IrPtGeSi in Pmc21, (010) surface, 6.1 Å film by DFT (PBE) (remark: doubtful: it includes the strain energy of another functional's geometry) -> specific surface energy 1.93 J/m²
Cs4FP(100) in Pmn2_1, 8.5 Å film by DFT (PBEsol) -> average nearest-neighbour interatomic distance 2.923 Å, slab thickness between the outermost nuclei 7.841 Å, shortest nearest-neighbor distance 2.769 Å